PBEsol ΔSCF on r2SCAN+rVV10 geometries predicts that an Al atom (bonded to 2 C and Cl, and to 3 W of the surface) of intact adsorbed AlMe2Cl on adsorbate-free W(110) (adsorption density 0.88 nm⁻²) (remark: not checked against measurements; at best metastable, as a reacted form is lower) has a ΔBE(Al 2p3/2) vs. Al bonded to 2 C and Cl in AlMe2Cl(g) (adsorbate-free surface work function added) of -2.75 eV.

HSE06 ΔSCF on r2SCAN+rVV10 geometries gives a surface Al atom (bonded to 3 N, and to N of the adsorbate; level with the adsorbate-free surface's top heavy atom) beside reacted SiH3(NiPr2) (split into C6H16NSi (on Al and N) and H (on Al)) on bare AlN(10-10) (coverage 1.08 per nm²) (remark: its lab check passed, but had no case like this; other products may be lower) an Al 2p3/2 binding energy shift relative to the substrate peak of 0.39 eV.

PBEsol ΔSCF on r2SCAN+rVV10 geometries predicts that an Al atom (in AlCl; bonded to Cl, and to 3 O of the surface) of the adsorbed product of the step O-H* + O-AlCl2* → (O)2AlCl* + HCl (earlier: AlCl3 monomer binds at O-H and loses Cl as HCl) on amorphous InGaZnO4 surface with OH at an areal density of 6.9 nm⁻² (adsorption density 0.86 nm⁻²) (remark: not checked against measurements; one small patch, and a learned potential made the glass; the surface is metastable, as it has a lower form; the product may have lower forms) has an aluminum 2p3/2 core-electron binding energy shift (ΔCEBE) from Al bonded to 3 Cl in gaseous AlCl3 of -4.17 eV.

RPBE ΔSCF on r2SCAN+rVV10 geometries predicts that an Al atom (in C2H6Al; bonded to 2 C, and to Al of the surface) of the adsorbed product of the step AlMe3 → AlMe2* + Me* on adsorbate-free Al(111) (adsorption density 0.91 nm⁻²) (remark: not checked against measurements; the product may have lower forms) has a core-level Al 2p3/2 binding-energy shift (relative to Al bonded to 3 C in gaseous AlMe3, after adding the adsorbate-free surface's work function) of -2.77 eV.